Compound; Symmetry; Case; Theory; Remark; Result
Fe₃B₄; Immm; -; PET-OMat-S (machine-learned potential); -; formation energy -0.26 eV atom⁻¹
Rh₃Ca₂As; R-3m; neutral vacant Ca site (VCa), calculated in a cell of 24 atoms; PBEsol; -; N(E) within ~0.4 eV of E_F 0.637 states/eV per atom
Bi₂UY; P4/mmm; -; LDA; -; average volume per atom 29.5 Å3/atom
ScTe₂; C2/m; Sc-site W (WSc), sublattice concentration 1/10; r2SCAN-L; doubtful: it includes the strain energy of another functional's geometry; energy of substitution 4.34 eV
hexagonal perovskite Ta₄Ba₅O₁₅; -; O-site As (AsO) (site 3 of 3), sublattice concentration 1/15; LDA; doubtful; "cell spin magnetic moment 0.006 Bohr magnetons; max. atomic spin moment m_s 0.002 Bohr magnetons"
Nb₂PdS₄Se₂; C2/m; Pd-site Au (AuPd), sublattice concentration 1/5; TM; -; N(E) within ~0.4 eV of E_F 0.189 states/eV per atom
Mo₂TaC; P6₃/mmc; -; PBEsol; -; "N(E) within ~0.2 eV of E_F 0.735 states/eV per atom; single-crystal elastic constant C11 380.1 GPa; single-crystal elastic constant C12 221.4 GPa; single-crystal elastic constant C13 165.2 GPa; single-crystal elastic constant C33 437.4 GPa; single-crystal elastic constant C44 -9.94 GPa"
Zr₆C₂N(1 1 0) surface; P4₂/mnm; 7.7 Å thick film; HSE06; doubtful: it includes the strain energy of another functional's geometry; E_surf 2.23 J m-2
Mg2AuAg; Fm-3m; (110) surface, 18.5 Å film; r2SCAN+SOC; -; work function 4.12 eV
P2S7; P-1; Sb substituting for S (site 3 of 7), 1 in 28; r2SCANh; -; "theoretical widest band gap in the vicinity of the Fermi level 1.795 eV; theoretical E_gap (HOMO-LUMO) 1.795 eV; cell spin magnetic moment 1 Bohr magnetons; max. atomic spin moment m_s 0.315 Bohr magnetons"
AgPt₃Mo₄; Cmm2; -; r2SCAN+SOC; -; N(E) within ~0.4 eV of E_F 0.640 states/eV per atom
Zr2PtSi2; Immm; neutral Pt-on-Si antisite, 35-atom cell, from the pure elements; WC; doubtful: it includes the strain energy of another functional's geometry; formation energy 0.63 eV
ScTi2Sb; Cmcm; -; r2SCAN; -; N(E) within ~0.2 eV of E_F 0.848 states/eV per atom
Nb₂ZrC₂(1 0 0) surface; Immm; 9.7 Å thick film; PET-OMAD-S (machine-learned potential); -; E_surf 3.24 J m-2
CaB₂S₄; Cc; neutral vacant S site (VS) (site 2 of 4), pure-element reservoirs, 42-atom supercell; HSE06; -; formation energy 3.20 eV
Zn₂MgF₆(10-10) surface; P-31m; 8.8 Å thick film; r2SCAN; -; theoretical smallest valence-to-conduction band gap at the same k-point 5.413 eV
Sc₂CaO₄; Cmcm; -; HSE06; -; "theoretical widest band gap in the vicinity of the Fermi level 4.516 eV; theoretical E_gap (HOMO-LUMO) 4.516 eV"
Hf₆O; R-3; Hf-site vanadium, sublattice concentration 1/24; BLYP; doubtful: it includes the strain energy of another functional's geometry; energy of substitution 1.04 eV
V₅Sb₄(1 1 0) surface; I4/m; 6.9 Å thick film; optPBE-vdW; -; work function 4.55 eV
ZnCu₂Cl₄; I-42m; -; PBEsol; -; average volume per atom 21.0 Å3/atom
Cu₄Ag₄PO₅; P2/c; middle dopant pair; HSE06; doubtful: the cells may be in different spin or electronic states, so their differences needn't come from the stated change; N(E) within ~0.4 eV of E_F 0.201 states/eV per atom
Zn₂Pt₂PdO₈; C2; -; r2SCAN; -; electron effective mass m* 1.26 mₑ
V₂Y₂O₇(1 1 0) surface; C2/m; 16.0 Å thick film; r2SCAN+D3(BJ); -; E_vac − E_VBM 3.28 eV
Al₃Co; P-3m1; neutral vacant Al site (VAl) (12-fold site), calculated in a cell of 36 atoms; r2SCAN; -; "mean outward relaxation of the nearest neighbours around the defect -0.033 Å; largest atomic shift in the host crystal 0.039 Å"